DFT results

DFT (PBEsol) run on ordered Sr₀.₅Ca₀.₅O₂ [C2] finished: lowest optical phonon at the zone centre (negative if imaginary) = 130.7 cm⁻¹, mean electronic relative permittivity = 3.439, mean lattice thermal conductivity at 300 K = 5.125 W/(m K), mean lattice thermal conductivity at 300 K with a single isotope of each element = 5.143 W/(m K), long-wavelength refractive index (mean over directions) = 1.854
MACE-MPA-0 (machine-learned potential) run on Ni7Hg [Fm-3m] finished: lowest optical phonon at the zone centre (negative if imaginary) = 81.61 cm⁻¹
N12 run on NbAs (niobium arsenide) [I4₁md], +3.6% [100]/[001] shear strain finished: lowest optical phonon at the zone centre (negative if imaginary) = 155.9 cm⁻¹
DFT (r2SCAN) run on In₄AlP₄As [Imm2], biaxial ε∥ = +1.5%, (010) plane finished: lowest optical phonon at the zone centre (negative if imaginary) = 53.12 cm⁻¹
PET-MAD-S 1.6 (machine-learned potential) run on KGaSe₂ (potassium gallium selenide) [I4/mcm] finished: lowest optical phonon at the zone centre (negative if imaginary) = 80.44 cm⁻¹
DFT (PBEsol) run on Cd3HgBe2Te6 [P3m1] finished: lowest optical phonon at the zone centre (negative if imaginary) = 16.96 cm⁻¹
DFT (r2SCAN) run on PbSi₃CGe₃ [Amm2], biaxial ε∥ = +2.25%, (010) plane finished: lowest optical phonon at the zone centre (negative if imaginary) = 49.72 cm⁻¹
DFT (r2SCAN) run on Ta₆O (tantalum oxide) [C2/m], biaxial ε∥ = -2.4%, (001) plane finished: lowest optical phonon at the zone centre (negative if imaginary) = 92.67 cm⁻¹